Computed values

Compound, Space group, System, Method, Theoretical band gap E_g [eV]
Pt2NiZn, I4/mmm, "(100) surface, 9.7 Å film", hybrid DFT (HSE06), 0.0
Pt5NiGe4, Amm2, "(010) surface, 6.9 Å film", hybrid DFT (HSE06), 0.0